Computed values

formula	symmetry	case	functional	mean lattice thermal conductivity at 300 K by the Boltzmann equation in a learned potential [W/(m K)]	lattice thermal conductivity in its best direction at 300 K by the Boltzmann equation in a learned potential [W/(m K)]	lattice thermal conductivity in its worst direction at 300 K by the Boltzmann equation in a learned potential [W/(m K)]	ratio of the best direction's lattice thermal conductivity to the worst's at 300 K by the Boltzmann equation in a learned potential	mean lattice thermal conductivity with one isotope of each element at 300 K by the Boltzmann equation in a learned potential [W/(m K)]	mean width of the phonons, as a share of their frequency, at 300 K by the Boltzmann equation in a learned potential [%]
CuHg₂InTe₄	I4̄, No. 82	temperature: 300	Boltzmann equation in PET-MAD, on a structure that the potential relaxed and DFT didn't	1.39	1.45	1.37	1.06	1.40	4.02
GdAsO₄	I4₁/amd, No. 141	temperature: 300	Boltzmann equation in PET-OMat, on a structure that the potential relaxed and DFT didn't	7.90	10.24	6.73	1.52	7.95	1.47
CuPd₃O₄	Pnnm, No. 58	temperature: 300	Boltzmann equation in PET-MAD, on a structure that the potential relaxed and DFT didn't	35.98	40.11	32.44	1.24	38.24	0.70
MgTiWFeCoAs3	P3m1	temperature: 300	Boltzmann equation in PET-MAD, on a structure that the potential relaxed and DFT didn't	7.37	9.53	3.05	3.12	7.43	0.88